Computed values

BaWO₄(001)/GaP(100), fit 2
functional: r2SCAN+rVV10 with HSE06 band edges
valence offset (film less substrate): -4.45 eV
conduction offset (film less substrate): -0.445 eV

Fm-3m BaF2(110) on P63/mmc MoTe2(0001)
functional: r2SCAN+rVV10 with HSE06 band edges
valence offset (film less substrate): -3.38 eV
conduction offset (film less substrate): 4.24 eV

Ga₂S₃(010)/CuInO₂(112̄0)
functional: r2SCAN+rVV10 with HSE06 band edges
valence offset (film less substrate): 0.0894 eV
conduction offset (film less substrate): 1.38 eV

BaO(100)/MoSe₂(0001)
functional: r2SCAN+rVV10 with HSE06 band edges
valence offset (film less substrate): 0.232 eV
conduction offset (film less substrate): 2.06 eV